Calculated properties

formula	case	theory	remark	result
α-cristobalite SiO2 (101) with silanol number αOH = 4.9 nm⁻² (single silanols)	N atom (in C10H24MoN3; bonded to C and Mo; accepting an H bond from O; one of 2 alike) of the adsorbed product of the step O-H* + Mo(NtBu)2(NMe2)2 → O-Mo(NtBu)2(NMe2)* + HNMe2, coverage 0.61 per nm²	HSE06 ΔSCF on r2SCAN+rVV10 geometries	its lab check passed, but had no case like this; the product may have lower forms	N 1s core ionization energy (relative to the vacuum level of the surface with no adsorbate, calibrated using one experimental peak) 402.90 eV
β-Si3N4(10-10) slab terminated by 4.5 NH2 and 4.5 NH per square nanometer of surface	surface N atom (bonded to 2 H and Si, and to Hf of the adsorbate; donating an H bond to Cl, donating an H bond to N; level with the adsorbate-free surface's top heavy atom; one of 2 alike) beside intact adsorbed HfCl4, coverage 0.76 per nm²	PBEsol ΔSCF on r2SCAN+rVV10 geometries	its lab check passed, but had no case like this	N 1s core ionization energy (relative to the vacuum level of the surface with no adsorbate, calibrated using one experimental peak) 402.71 eV; ΔBE(N 1s) vs. the substrate peak 1.23 eV